{"formula": "HgZnPb2Sb4", "sg": "I-4", "xc": "r2SCAN, intrinsic part, bands filled at 300 K", "spin Hall conductivity in r2SCAN [ħ/e S/cm]": 163, "spin Hall conductivity in r2SCAN with the spin along its own flow [ħ/e S/cm]": 96}
{"formula": "Sr5Si7", "sg": "P2_1/m", "xc": "r2SCAN, intrinsic part, bands filled at 300 K", "spin Hall conductivity in r2SCAN [ħ/e S/cm]": -21, "spin Hall conductivity in r2SCAN with the spin along its own flow [ħ/e S/cm]": 39}
{"formula": "HfGe", "sg": "Pnma", "xc": "r2SCAN, intrinsic part, bands filled at 300 K", "spin Hall conductivity in r2SCAN [ħ/e S/cm]": -1236, "spin Hall conductivity in r2SCAN with the spin along its own flow [ħ/e S/cm]": 179}
{"formula": "CaScPt2", "sg": "P4/mmm", "xc": "r2SCAN, intrinsic part, bands filled at 300 K", "spin Hall conductivity in r2SCAN [ħ/e S/cm]": 166, "spin Hall conductivity in r2SCAN with the spin along its own flow [ħ/e S/cm]": 195}
{"formula": "InSn2Te3", "sg": "P-3m1", "xc": "r2SCAN, intrinsic part, bands filled at 300 K", "spin Hall conductivity in r2SCAN [ħ/e S/cm]": 44, "spin Hall conductivity in r2SCAN with the spin along its own flow [ħ/e S/cm]": 12}
{"formula": "TaBSe", "sg": "P-3m1", "xc": "r2SCAN, intrinsic part, bands filled at 300 K", "spin Hall conductivity in r2SCAN [ħ/e S/cm]": -249, "spin Hall conductivity in r2SCAN with the spin along its own flow [ħ/e S/cm]": 367}
{"formula": "Li5Mg2Ag5", "sg": "C2/m", "xc": "r2SCAN, intrinsic part, bands filled at 300 K", "spin Hall conductivity in r2SCAN [ħ/e S/cm]": 104, "spin Hall conductivity in r2SCAN with the spin along its own flow [ħ/e S/cm]": 146}
{"formula": "Ta5Al3C", "sg": "P6_3/mcm", "xc": "r2SCAN, intrinsic part, bands filled at 300 K", "spin Hall conductivity in r2SCAN [ħ/e S/cm]": -1355, "spin Hall conductivity in r2SCAN with the spin along its own flow [ħ/e S/cm]": 406}
{"formula": "Zr3Ge2", "sg": "P4/mbm", "xc": "r2SCAN, intrinsic part, bands filled at 300 K", "spin Hall conductivity in r2SCAN [ħ/e S/cm]": -210, "spin Hall conductivity in r2SCAN with the spin along its own flow [ħ/e S/cm]": 29}
{"formula": "Ti3ON", "sg": "C2/m", "xc": "r2SCAN, intrinsic part, bands filled at 300 K", "spin Hall conductivity in r2SCAN [ħ/e S/cm]": -87, "spin Hall conductivity in r2SCAN with the spin along its own flow [ħ/e S/cm]": 39}
{"formula": "PdSbSe", "sg": "P2_13", "xc": "r2SCAN, intrinsic part, bands filled at 300 K", "spin Hall conductivity in r2SCAN [ħ/e S/cm]": 254, "spin Hall conductivity in r2SCAN with the spin along its own flow [ħ/e S/cm]": 140}
{"formula": "Sb3Se2", "sg": "C2/m", "xc": "r2SCAN, intrinsic part, bands filled at 300 K", "spin Hall conductivity in r2SCAN [ħ/e S/cm]": 89, "spin Hall conductivity in r2SCAN with the spin along its own flow [ħ/e S/cm]": 32}
{"formula": "SbTe5", "sg": "P2/m", "xc": "r2SCAN, intrinsic part, bands filled at 300 K", "spin Hall conductivity in r2SCAN [ħ/e S/cm]": 303, "spin Hall conductivity in r2SCAN with the spin along its own flow [ħ/e S/cm]": 194}
{"formula": "Hf2MoAl3", "sg": "P6_3/mmc", "xc": "r2SCAN, intrinsic part, bands filled at 300 K", "spin Hall conductivity in r2SCAN [ħ/e S/cm]": -167, "spin Hall conductivity in r2SCAN with the spin along its own flow [ħ/e S/cm]": 55}
{"formula": "Ta3GaC", "sg": "Pm-3m", "xc": "r2SCAN, intrinsic part, bands filled at 300 K", "remark": "without its moments", "spin Hall conductivity in r2SCAN [ħ/e S/cm]": -1235, "spin Hall conductivity in r2SCAN with the spin along its own flow [ħ/e S/cm]": 0}
{"formula": "Na2Zn3Al", "sg": "R-3m", "xc": "r2SCAN, intrinsic part, bands filled at 300 K", "spin Hall conductivity in r2SCAN [ħ/e S/cm]": 66}
{"formula": "In3SbTe2", "sg": "P-3m1", "xc": "r2SCAN, intrinsic part, bands filled at 300 K", "spin Hall conductivity in r2SCAN [ħ/e S/cm]": 141, "spin Hall conductivity in r2SCAN with the spin along its own flow [ħ/e S/cm]": 20}
{"formula": "AuSi", "sg": "Cmcm", "xc": "r2SCAN, intrinsic part, bands filled at 300 K", "spin Hall conductivity in r2SCAN [ħ/e S/cm]": -6, "spin Hall conductivity in r2SCAN with the spin along its own flow [ħ/e S/cm]": 9}
{"formula": "ZnAl2", "sg": "P-3m1", "xc": "r2SCAN, intrinsic part, bands filled at 300 K", "spin Hall conductivity in r2SCAN [ħ/e S/cm]": -76}
{"formula": "Pd5Au2", "sg": "C2/m", "xc": "r2SCAN, intrinsic part, bands filled at 300 K", "remark": "without its moments", "spin Hall conductivity in r2SCAN [ħ/e S/cm]": 827, "spin Hall conductivity in r2SCAN with the spin along its own flow [ħ/e S/cm]": 172}
{"formula": "MgSn2Bi2", "sg": "Cmc2_1", "xc": "r2SCAN, intrinsic part, bands filled at 300 K", "spin Hall conductivity in r2SCAN [ħ/e S/cm]": 377, "spin Hall conductivity in r2SCAN with the spin along its own flow [ħ/e S/cm]": 56}
{"formula": "L10 PdAu", "sg": "P4/mmm", "xc": "r2SCAN, intrinsic part, bands filled at 300 K", "spin Hall conductivity in r2SCAN [ħ/e S/cm]": 536, "spin Hall conductivity in r2SCAN with the spin along its own flow [ħ/e S/cm]": 49}
{"formula": "CoPd2Te2", "sg": "Ibam", "xc": "r2SCAN, intrinsic part, bands filled at 300 K", "spin Hall conductivity in r2SCAN [ħ/e S/cm]": 180, "spin Hall conductivity in r2SCAN with the spin along its own flow [ħ/e S/cm]": 76}
{"formula": "Hf2Ge", "sg": "P6_3/mmc", "xc": "r2SCAN, intrinsic part, bands filled at 300 K", "spin Hall conductivity in r2SCAN [ħ/e S/cm]": -445}
{"formula": "La2O", "sg": "R-3m", "xc": "r2SCAN, intrinsic part, bands filled at 300 K", "remark": "without its moments", "spin Hall conductivity in r2SCAN [ħ/e S/cm]": -54, "spin Hall conductivity in r2SCAN with the spin along its own flow [ħ/e S/cm]": 26}